Calculated properties

Q: What does PBEsol give for intermetallic TaW₂ (001) (Fmmm, No. 69) (film thickness 6.8 Å)?
A: The average nearest-neighbor distance ⟨d_NN⟩ is 2.738 Å, the slab thickness d between the centres of the outermost atoms is 4.458 Å and the shortest interatomic distance d_min is 2.738 Å.

Task: estimate the LDA result for hafnium oxide (100) (P4₂/nmc, No. 137) (film thickness 7.1 Å).
Answer: calculated E_g (direct) 3.606 eV
Experimentally, bulk HfO2 (phase not stated) has a smallest direct gap of 5.9 eV.

Q: What does optB86b-vdW give for a freestanding sheet of BiSbSe₂Te (remark: doubtful: it includes the strain energy of another functional's geometry)?
A: The mixing enthalpy ΔH_mix with respect to Bi₂Se₂Te and Sb₂Se₂Te in the same 2D structure is 0.779 meV atom⁻¹.

Task: estimate the PBE result for a neutral N vacancy (site 5 of 8) in ScB7N8 (Cm) (48-atom cell) (remark: doubtful).
Answer: calculated largest gap near E_F 0.512 eV

Task: estimate the optB86b-vdW result for the (100) surface of monoclinic CoGe (C2/m) (11.6 Å film) (remark: doubtful: it includes the strain energy of another functional's geometry).
Answer: surface energy per unit area 2.0 J/m2

Q: What does HSE06@PBE give for the (110) surface of zinc-blende GaP (F-43m) (5.8 Å film)?
A: The CBM depth below vacuum is 4.8 eV.
When it is measured, the electron affinity is 3.45 eV (single crystal, (110) face, cleaved surface, approximate preliminary value, photoemission).

Q: What does WC give for ZnPb (Pm-3m)?
A: The ΔH_f is 0.3 eV/atom.

Task: estimate the HSE06@PBE result for NaCl-type cesium iodide (110) (film thickness 8.1 Å).
Answer: VBM depth below vacuum 5.7 eV
In the lab, CsI (Pm-3m) shows an ionisation energy of 6.45 eV (photoelectric threshold).

Q: What does PBE give for Heusler SnMnNi₂ (110) (Fm3̄m, No. 225) (film thickness 6.4 Å)?
A: The workfunction is 4.5 eV.

Q: What does r2SCAN give for a sulfur-for-nitrogen substitution (next to 6 Nb) in ordered Ta₀.₂₅Nb₀.₇₅N (P6̄m2, No. 187) (1 of 16 replaced)?
A: The density of states N(E) averaged over approximately E_F ± 0.4 eV is 0.089 states/eV per atom.

Task: estimate the MACE-MPA-0 (machine-learned potential) result for a neutral zinc antisite on the magnesium site (site 2 of 3) in ordered Mg₀.₇₅Zn₀.₂₅O (Pm, No. 6) (32-atom simulation cell, with respect to the elemental phases).
Answer: defect formation enthalpy ΔH_f 2.4 eV

Task: estimate the PBE result for BST50 (Cm, No. 8).
Answer: lattice parameter along the a axis 5.670 Å, unit-cell edge length b 5.650 Å, cell length c 8.009 Å and lattice angle β of the conventional cell 90.31 deg

Task: estimate the PBEsol result for InGa₂As₂Bi (112̄0) (P3m1, No. 156) (film thickness 4.3 Å).
Answer: CBM depth below vacuum 3.7 eV

Task: estimate the PBE result for intermetallic AuCuSn₂ (112̄0) (P3̄m1, No. 164) (film thickness 4.3 Å).
Answer: workfunction 4.4 eV

Q: What does PBEsol give for a nitrogen-for-sulfur substitution in ZrHfGe₂S₈ (P422, No. 89) (6.25% N doping) (remark: doubtful)?
A: The density of states N(E) averaged over approximately E_F ± 0.4 eV is 0.165 states/eV per atom.

Q: What does HSE06@PBE give for rock-salt silver bromide (001) (Fm3̄m, No. 225) (film thickness 8.8 Å)?
A: The VBM depth below vacuum is 6.5 eV.
Experiment gives AgBr (Fm-3m) an ionisation energy of 6 eV (p-type).

Q: What does HSE06 give for the (110) surface of zinc-blende GaSb (F-43m) (10.8 Å film)?
A: The CBM depth below vacuum is 3.8 eV.
In the lab, the (110) surface of GaSb (F-43m) shows an electron affinity of 4.06 eV (single crystal, (110) face, photoelectric threshold minus gap).

Q: What does LAK give for Al₅GaP₄Sb₂ (P1, No. 1)?
A: The calculated largest gap near E_F is 0.957 eV and the calculated E_gap (HOMO-LUMO) is 0.957 eV.

Q: What does r2SCAN give for La2ScInO6 (P21/c) (remark: doubtful: it includes the strain energy of another functional's geometry)?
A: The alloy formation enthalpy from the Pnma parent compounds LaInO₃ and LaScO₃ is -1.086 meV atom⁻¹.

Task: estimate the PBEsol result for a neutral Si interstitial in SnSi3 (P-4m2) (32-atom cell) (remark: doubtful: the moment doesn't fit the electron count, so bands are partly filled on this k-mesh).
Answer: net magnetic moment of the simulation cell (spin only) 0.672 Bohr magnetons and maximum site-projected spin moment 0.050 Bohr magnetons

Q: What does mBJ give for a zinc-for-boron substitution (site 3 of 3) in AlBN₂ (Cm, No. 8) (11.1% Zn doping)?
A: The maximum site-projected spin moment is 0.376 Bohr magnetons.

Task: estimate the r2SCAN result for a neutral oxygen vacancy (site 4 of 4) in Zr₂GeSiO₈ (Cmm2, No. 35) (24 atoms per supercell).
Answer: calculated largest gap near E_F 2.941 eV and calculated E_gap (HOMO-LUMO) 2.941 eV

Task: estimate the PBE result for a mercury-for-indium substitution in CoCuInSb (cobalt copper indium antimonide) (Pmn2₁, No. 31) (1 of 8 replaced).
Answer: lattice parameter along the a axis 3.978 Å, unit-cell edge length b 5.100 Å, cell length c 7.153 Å, average distance from the dopant site to its 6 nearest neighbors 2.688 Å and per-atom volume change ΔV/V_0 0.112 %

Task: estimate the PBE+D3(BJ) result for a sheet of ZrTaS4 (P2/m) (1 layer).
Answer: ΔH_f -1.3 eV/atom

Q: What does PBEsol give for B2 nickel monoaluminide (110) (film thickness 14.2 Å)?
A: The surface energy per unit area is 1.8 J/m2.

Task: estimate the PBEsol result for a neutral zinc vacancy (site 3 of 6) in Zn₆S₂SeTe₃ (P3m1, No. 156) (36 atoms per supercell) (remark: doubtful: the moment doesn't fit the electron count, so bands are partly filled on this k-mesh).
Answer: net magnetic moment of the simulation cell (spin only) 0.505 Bohr magnetons and maximum site-projected spin moment 0.030 Bohr magnetons

Task: estimate the PET-OMAD-S (machine-learned potential) result for the (112̄0) surface plane of PbSnS₂ (lead tin sulfide) (R3̄m, No. 166) (film thickness 4.2 Å).
Answer: surface energy per unit area 0.2 J/m2

Q: What does LDA give for a neutral lithium interstitial defect in GeSb₂Se₂Te₂ (R3m, No. 160) (28-atom simulation cell, with respect to the elemental phases) (remark: doubtful: it includes the strain energy of another functional's geometry)?
A: The defect formation enthalpy ΔH_f is -1.3 eV.

Q: What does PBE+D3(BJ) give for a freestanding sheet of HfZr₂S₆ (hafnium zirconium sulfide) (C2/m, No. 12) (1 monolayer)?
A: The CBM depth below vacuum is 5.3 eV.

Task: estimate the HSE03 result for a freestanding sheet of antimony selenide (Pnma, No. 62) (1 monolayer).
Answer: calculated E_g (direct) 1.226 eV
In the lab, bulk Sb2Se3 (orthorhombic, Pnma) shows a smallest direct gap of 1.17 eV (298 K).

Task: estimate the PBE result for a (100) film of MgW (about 12 Å thick, with In for the outermost Mg).
Answer: average nearest-neighbor distance ⟨d_NN⟩ 2.710 Å, z_max − z_min of the atomic positions 10.57 Å and nearest-neighbour distance from a substitution site to the rest of the slab 2.893 Å

Q: What does PBE give for the (111) surface of antifluorite Li2S (Fm-3m) (16.5 Å film)?
A: The average nearest-neighbor distance ⟨d_NN⟩ is 2.462 Å, the slab thickness d between the centres of the outermost atoms is 14.58 Å and the shortest interatomic distance d_min is 2.425 Å.